We ran r2SCAN+D4 on C4Cl6N2 [C2/m] and found that its net magnetic moment μ is 0.00 μ_B/atom.

We ran r2SCAN on Ta4Fe3 [P6/mmm] and found that its net magnetic moment μ is 0.69 μ_B/atom.

When Ge5MgNa2 [P1] is calculated with r2SCAN, the net magnetic moment μ is 0.00 μ_B/atom.

When H2Sc [Cmce] is calculated with PBE, the net magnetic moment μ is 0.00 μ_B/atom.

We ran HSE06 on BiKZn [P6_3/mmc] and found that its net magnetic moment μ is 0.00 μ_B/atom.

When LuIrAs [P-62m] is calculated with r2SCAN, the net magnetic moment μ is 0.00 μ_B/atom.

We ran r2SCAN on Bi3Sb [Pmc21] and found that its net magnetic moment μ is 0.00 μ_B/atom.

When Br2IIn [C2/m] is calculated with HSEsol, the net magnetic moment μ is 0.00 μ_B/atom.

We ran r2SCAN on Fe5Li2S8 [I-4m2] and found that its net magnetic moment μ is 0.27 μ_B/atom.

When BeF4Pb [P2_1] is calculated with HSE06+D3, the net magnetic moment μ is 0.00 μ_B/atom.

We ran r2SCAN on NiPb3Sc5 [P6_3/mcm] and found that its net magnetic moment μ is 0.00 μ_B/atom.

When RhSc2Si2 [P4/mbm] is calculated with r2SCAN, the net magnetic moment μ is 0.00 μ_B/atom.

We ran PBE on AsCdRb [P4/nmm] and found that its net magnetic moment μ is 0.00 μ_B/atom.

We ran r2SCAN on WMn2B2 [Amm2] and found that its net magnetic moment μ is 0.00 μ_B/atom.

When CuZn2GaTe4 [I-42m] is calculated with r2SCAN+rVV10, the net magnetic moment μ is 0.00 μ_B/atom.

When elpasolite BiF6KRb2 is calculated with r2SCAN, the net magnetic moment μ is 0.00 μ_B/atom.